First-principles data

SiH2 on O-precovered Ir(111) (quarter monolayer, fcc hollows, 2×2 periodicity), adsorbed without dissociation, 0.98/nm² | r2SCAN+rVV10 (remark: at best metastable, as a reacted form is lower in r2SCAN+rVV10; a bond of the surface opens) | shortest interfacial Si-Ir bond, adsorbate Si to substrate Ir: 2.35 angstrom | shortest interfacial Si-O bond, adsorbate Si to substrate O: 1.70 angstrom | largest Si-H bond length change upon adsorption: -0.036 angstrom